Computed values

formula	symmetry	system	functional	result
Si(CN2)2	Pn-3m	-	r2SCAN	separation between the STH level and the top of the valence band 0.67 eV; self-trapping energy E_ST of a hole 0.189 eV
Ni8ZnSi2	C2/m	(51-1) surface, no spin	r2SCAN	E_surf 1.9 J/m^2